Calculated properties

We ran r2SCAN+rVV10 on CrMo2Se2S4 (R3m) and found that its highest spin moment in any atom-centred sphere is 2.05 μ_B. When CsCr3O8 (Pnma) is calculated with r2SCAN+U, the highest spin moment in any atom-centred sphere is 2.31 μ_B and the energy of the lowest competing magnetic order relative to the lowest altermagnetic order is -6.9 meV per magnetic atom.